Computed values

Compound & Case & Method & Remark & Quadrupole interaction constant C_Q of the ⁷¹Ga nucleus [MHz] & η$_{Q}$ \\
\hline
low-density amorphous InGaZnO$_{4}$ (5.53 g/cm³) & Ga atom (bonded to 4 O; 3.89 Å from the defect) at interstitial H (charge +1; as a hydroxyl; nearest metals Zn at 2.5 Å, Ga at 2.7 Å, In at 2.8 Å, Zn at 2.9 Å and Zn at 3.0 Å) & DFT-r2SCAN & such values missed their lab check; a learned potential made the glass & -18.2 & 0.88 \\